Computed values

When YPt2Ge (#63) is calculated with DFT (r2SCAN), the Y-4d N(E_F) per eV per Y atom is 0.34, the Pt-5d N(E_F) per eV per Pt atom is 0.19, the Ge-4s N(E_F) per eV per Ge atom is 0.020 and the Ge-4p N(E_F) per eV per Ge atom is 0.37.
We ran r2SCAN+rVV10 on CaInP (P4/nmm) and found that its Ca-3d N(E_F) per eV per Ca atom is 0.077, its In-5s N(E_F) per eV per In atom is 0.061, its In-5p N(E_F) per eV per In atom is 0.21 and its P-3p N(E_F) per eV per P atom is 0.37.